Computed values

Crystal  System  Functional  Remark  Result
(101) surface of α-cristobalite SiO2 with 4.9 Q³ silanols per nm²  reaction O-Y(MeCp)2* + H2O → O-Y(MeCp)(OH)* + MeCpH (co-reactant's ligand exchange; following O-H* + Y(MeCp)3 → O-Y(MeCp)2* + MeCpH; the grafted Y is bonded to one O and one OH of the surface), 1.63 nm² cell  rev-vdW-DF2//r2SCAN+rVV10  r2SCAN+rVV10 missed its lab check on barriers; the path ends above the lowest product, and the step's own rise may be far lower  overall barrier (largest rise from any state to a later one, desorption included) 1.61 eV
a 6-atom Pd cluster on monolayer 1T-HfS2  unreacted with the surface  PBEsol  the same calculation in r2SCAN+rVV10 missed its lab check; a larger cell may hold a lower, longer shape  energy of the heaped or upright form less the flat-lying form 0.31 eV